Computed values

amorphous WO3, one H2 molecule, at one cell's bottleneck, centred 3.05 Å from the nearest atom of the undisturbed glass, closest contact H to O 3.07 Å by r²SCAN+rVV10 (remark: a learned potential made the glass; its cells are open ones, with large voids; a lower path may be missing; the top is approximate, as no saddle converged) -> length of the hop over the barrier 2.0 Å, largest net move of an atom of the glass in the hop over the barrier 0.0 Å, barrier of that single hop from its shallower side (at coarser settings) 0.01 eV, barrier of that single hop from its deeper side (at coarser settings) 0.04 eV